DFT results

Au2ClF3 [C2], +5.4% shear strain between [001] and [010] by rVV10 -> density of states within about 0.2 eV of the Fermi energy 0.360 states/eV per atom, E_strain 0.261 meV per atom, shear component of the stress tensor 0.192 GPa
YB₆ [#221], (110)-plane biaxial strain: +2% by vdW-DF-cx -> density of states within about 0.2 eV of the Fermi energy 0.126 states/eV per atom